r²SCAN run on rhombohedral Au3 Bi2 K1 Rb2 (R3̄m), selenium dopant on a bismuth site, 1 in every 8 substituted finished: lattice parameter a = 6.538 Å, unit-cell parameter c = 22.22 Å, average distance from the impurity site to the 3 nearest atoms = 2.899 Å, change in average atomic volume = 0.682 %